We ran HSE06 hybrid DFT on an F-decorated O vacancy near the SiO₂/Si(001) interface in model 2 (0.8 Å from interface 1 on the Si side) (remark: one site in one model; the passivant doesn't stay bonded at the defect; this method missed its lab check) and found that its isotropic Si-29 hyperfine coupling of the atom with the most spin (charge state 0) is -223.7 MHz.
When Mg_4/SiO₂(101) (α-cristobalite, 2.4 OSiMe3 nm⁻², 2.4 OH nm⁻²) (lowest-energy isomer identified, without surface reaction) is calculated with DFT (PBEsol) (remark: the same calculation in r2SCAN+rVV10 missed its lab check; an atom lies within the surface; may include a change of the surface itself; includes the cost of raising sunken adatoms to the surface; includes a change of depth between the clusters; a cluster changed between flat and heaped in this method; the flat form isn't level), the energy to detach one atom as an isolated adatom is 0.76 eV.
We ran ωB97X-D3(BJ) on the formation of PtOCl₂(CO)₂ and N₂ from PtCl₂(CO)₂ and N₂O by gas-phase O-atom transfer (remark: a species has a lower, rearranged form) and found that its reaction entropy at 298 K and 1 bar is 28.0 J/(mol K) and its zero-point contribution to the reaction enthalpy is -11.8 kJ/mol.
When the reaction of H₃O⁺(aq) with the SnO₂ model cluster Sn(OH)F₂-OSn(OH)₃ that hydrolyzes the Sn–O bond (hydrolysis reaction, 3 additional explicit waters, etchant concentration 1 mol/L) is calculated with ωB97M-V/SMD//B3LYP-D4 (remark: this method missed its lab check; includes the metal's uptake of water; the metal may hold too few waters; forms with a further bridge, which can be much lower, were left out), the Gibbs energy of the reactant complex relative to the separated reactants (25 °C) is -136.8 kJ/mol, the Gibbs energy of the transition state relative to the separated reactants (Sn-O breaks, 25 °C) is -74.3 kJ/mol and the Gibbs energy of the product complex relative to the separated reactants (25 °C) is -98.0 kJ/mol.